Calculated properties

## lead zinc oxide (PbZn₂O₄) in Cmmm, #65
hybrid DFT (HSE06) results
calculated band gap: 1.35 eV

## LiZr₂Sn₃SbO₁₃ in P2₁, #4
hybrid DFT (HSE06) results
volume: 11.8 A^3/atom

## Ni₈Zn₃GeSi₁₂ in P1, #1
DFT (r2SCAN) results
shear modulus G: 57 GPa
E: 153 GPa

## orthorhombic PbZrO₃
hybrid DFT (HSE06) results
calculated min. direct gap: 3.85 eV
calculated Eg (with SOC): 3.56 eV